| Formula | Symmetry | System | Theory | Result |
|---|---|---|---|---|
| AgMnSe2 | P-3m1 | (10-10) surface, 13.0 Å film | GGA-PBEsol | surface energy γ 0.47 J/m^2 |
| Ga1 Ni2 Y2 | Immm, no. 71 | - | HSE06 hybrid DFT | calculated bandgap 0.00 eV |